First-principles data

Crystal & Space group & System & Functional & Result \\
\hline
K3 O8 V3 & P$\bar{3}$m1 & gap: own, wavelength: 589, thickness: 500 & r²SCAN+U with independent particles and r²SCAN+U's gap & α at λ = 589 nm 0.01 per μm; maximum theoretical power conversion efficiency (PCE) of a solar absorber layer 500 nm thick 16.1 %; IPA optical dielectric constant 4.48 \\
GdAgTe2 & P-421m & gap: HSE06, wavelength: 589, thickness: 500 & r²SCAN with independent particles and HSE06's gap & α at λ = 589 nm 3.92 per μm; maximum theoretical power conversion efficiency (PCE) of a solar absorber layer 500 nm thick 20.2 %; IPA optical dielectric constant 9.16 \\
Cl5 Cs2 Ir1 O1 & Cmcm & gap: HSE06, wavelength: 589, thickness: 500 & r²SCAN with independent particles and HSE06's gap & α at λ = 589 nm 0.00 per μm; maximum theoretical power conversion efficiency (PCE) of a solar absorber layer 500 nm thick 3.7 %; IPA optical dielectric constant 3.43; V-number 16.0 \\
Cr1 Ga1 O6 Te1 & P4$_{2}$nm & gap: HSE06, wavelength: 589, thickness: 500 & r²SCAN+U with independent particles and HSE06's gap & α at λ = 589 nm 0.00 per μm; maximum theoretical power conversion efficiency (PCE) of a solar absorber layer 500 nm thick 0.0 %; IPA optical dielectric constant 4.09; V-number 34.3 \\